DFT results

According to DFT (LDA), L1₁-ordered PtCu (remark: without LO-TO splitting) has a top optical phonon of 260 cm-1.